Relaxed structures from a DFT study of these cases:
- a Ge dangling bond (backed by three O) with Al in place of the Ge near the interface of GeO2 on Ge(001)
- a Ge dangling bond (backed by three O) near the interface of GeO2 on Ge(001)

They can include metastable forms and reference structures, such as a clean host or a free molecule. Learned potentials proposed many of the starting structures, and made any amorphous part.

A periodic cell (AlGe123H5O63, charge -1, net moment 1 μB), relaxed in HSE06:
192
Lattice="11.3532 0 0 0 11.3532 0 0.4811 -0.3806 28.5721" pbc="T T T"
H 4.152 9.49 0.045
O 5.094 4.743 0.148
O 5.873 0.612 0.408
O 3.175 2.845 0.837
O 8.639 8.236 0.776
H 11.214 5.471 1.041
Ge 7.237 1.366 1.265
Ge 2.032 7.441 1.303
Ge 9.804 9.482 1.327
Ge 2.018 1.649 1.458
Ge 4.303 4.012 1.546
Ge 10.238 4.39 1.507
Ge 3.828 9.214 1.499
Ge 7.492 7.138 1.63
Ge 8.611 11.194 2.635
Ge 0.198 2.749 2.73
Ge 2.962 5.641 2.746
Ge 0.202 8.393 2.682
Ge 5.928 2.746 2.832
Ge 5.748 8.379 2.801
Ge 3.046 11.193 2.768
Ge 8.757 5.594 2.999
Ge 10.079 1.274 4.069
Ge 4.504 1.251 4.196
Ge 1.565 4.196 4.185
Ge 4.419 6.936 4.247
Ge 1.515 9.882 4.172
Ge 7.193 9.866 4.157
Ge 7.272 4.163 4.292
Ge 10.221 7.038 4.274
Ge 3.027 2.73 5.536
Ge 8.72 2.694 5.588
Ge 2.972 8.427 5.57
Ge 8.673 8.457 5.557
Ge 0.099 11.265 5.591
Ge 0.213 5.577 5.684
Ge 5.822 5.553 5.682
Ge 5.871 11.244 5.675
Ge 1.565 1.338 6.967
Ge 10.108 4.138 7.03
Ge 7.271 7.028 7.003
Ge 4.404 9.818 7.023
Ge 10.057 9.852 7.04
Ge 7.302 1.318 7.057
Ge 4.403 4.117 7.056
Ge 1.621 7.013 7.067
Ge 2.968 -0.094 8.39
Ge 0.175 2.729 8.442
Ge 5.845 2.715 8.449
Ge 8.668 5.582 8.402
Ge 5.835 8.408 8.442
Ge 11.493 8.411 8.428
Ge 8.674 -0.1 8.496
Ge 3.007 5.564 8.474
Ge 4.385 1.303 9.835
Ge 7.254 4.182 9.832
Ge 10.074 6.984 9.849
Ge 1.574 9.835 9.825
Ge 10.117 1.321 9.89
Ge 1.576 4.143 9.888
Ge 4.439 6.985 9.885
Ge 7.229 9.832 9.894
Ge 8.68 2.79 11.244
Ge 5.752 -0.119 11.275
Ge 11.538 -0.128 11.274
Ge 3.007 2.714 11.295
Ge 5.832 5.539 11.295
Ge 11.484 5.566 11.268
Ge 3.002 8.438 11.254
Ge 8.649 8.387 11.286
Ge 7.16 1.406 12.57
Ge 1.576 7.004 12.632
Ge 1.625 1.252 12.714
Ge 4.404 4.146 12.745
Ge 10.089 4.165 12.731
Ge 7.22 6.971 12.716
Ge 10.109 9.81 12.673
Ge 4.36 9.837 12.773
Ge 8.593 -0.027 13.858
Ge 11.56 2.687 14.056
Ge 2.948 5.598 14.089
Ge 8.648 5.592 14.144
Ge 5.746 8.351 14.135
Ge 11.563 8.379 14.108
Ge 5.804 2.707 14.172
Ge 2.967 -0.129 14.283
Ge 10.045 1.255 15.328
Ge 7.272 9.87 15.275
Ge 1.6 4.115 15.492
Ge 10.152 6.963 15.53
Ge 7.234 4.163 15.566
Ge 4.248 7.012 15.639
Ge 4.466 1.254 15.705
Ge 1.537 9.747 15.721
Ge 9.133 8.953 16.511
Ge 10.866 10.762 16.665
Ge 8.95 2.894 16.754
Ge 11.323 5.281 16.866
Ge 5.616 5.443 16.905
Ge 6 11.099 16.908
Ge 3.271 3.046 16.979
O 10.07 4.122 17.319
Ge 2.895 8.361 17.299
O 4.479 4.228 17.535
H 6.897 0.586 17.818
O 8.353 8.826 18.114
H 0.574 5.689 18.193
O 6.355 6.369 18.236
O 10.813 0.173 18.276
O 8.513 2.162 18.307
Ge 4.671 9.676 18.383
O 2.409 2.633 18.481
O 2.065 7.45 18.673
O 3.945 11.045 19.249
O 10.626 7.554 19.326
O 6.853 3.892 19.614
Ge 9.143 8.464 19.612
O 5.438 8.665 19.639
O 1.058 9.785 19.718
Ge 8.357 2.997 19.814
Ge 6.34 7.18 19.782
Ge 0.889 8.059 19.811
Ge 11.046 10.873 19.86
Ge 2.633 3.007 20.169
O 9.744 3.964 20.246
O 3.967 4.108 20.363
O 7.942 7.529 20.439
O 9.659 9.93 20.417
O 1.232 3.838 20.805
Ge 5.626 4.334 20.789
Ge 4.02 0.225 20.892
O 11.485 0.847 20.866
O 5.747 6.064 21.015
O 2.921 1.552 21.072
O 8.146 1.814 21.067
O 5.661 0.687 21.251
Ge 10.975 3.877 21.478
O 1.07 7.675 21.517
O 3.555 10.251 21.909
Ge 6.723 1.791 22.074
O 6.048 3.409 22.217
O 10.799 5.443 22.262
Ge 11.286 0.996 22.611
O 5.652 8.321 22.551
O 10.639 2.637 22.662
Ge 11.657 6.83 22.825
O 10.431 10.943 23.046
Ge 4.481 9.496 23.164
O 1.371 1.029 23.6
O 7.282 1.266 23.613
O 3.465 2.885 23.662
O 7.626 6.325 23.724
O 10.248 7.781 23.652
Ge 6.034 7.103 23.754
O 4.552 6.13 23.945
O 1.552 6.468 23.975
H 3.942 3.608 24.08
O 3.263 8.68 24.114
Al 9.819 9.786 24.143
O 8.085 9.874 24.131
O 5.276 10.755 24.051
Ge 6.94 -0.229 24.443
Ge 2.11 2.272 24.562
Ge 9.112 6.681 24.633
Ge 3.129 7.009 24.575
O 1.024 3.621 24.81
O 10.134 5.347 25.024
O 5.977 8.143 25.172
O 10.496 9.912 25.69
Ge 11.271 4.334 25.933
O 2.684 1.573 26.046
O 8.659 7.599 26.038
O 6.929 0.293 26.113
O 3.066 6.729 26.288
O 1.799 10.144 26.51
Ge 6.997 7.905 26.551
O 10.389 3.046 26.709
O 0.471 7.752 26.933
Ge 11.582 9.48 26.918
Ge 2.733 0.152 27.038
O 0.854 5.125 27.178
O 6.358 6.452 27.225
O 4.364 10.9 27.166
Ge 1.727 6.643 27.45
Ge 6.085 10.886 27.416
O 8.183 4.36 27.647
O 6.797 9.274 27.586
Ge 9.433 3.241 28.178
Ge 6.988 5.367 28.449
O 1.935 0.557 28.529
O 8.705 1.686 28.549
O 10.944 9.928 28.485
